DFT results

Calculations on tetragonal Rh2AgGa2 in P4/mbm, no. 127 with DFT (r2SCAN) yield a density of states within about 0.4 eV of the Fermi energy of 0.366 states/eV per atom.

Calculations on a substitutional Ag impurity at the Au site (Ag_Au) in hexagonal SrAu2Ga in P63/mmc, no. 194 (substituted fraction x = 1/16) with r²SCAN+SOC yield a density of states within about 0.4 eV of the Fermi energy of 0.424 states/eV per atom.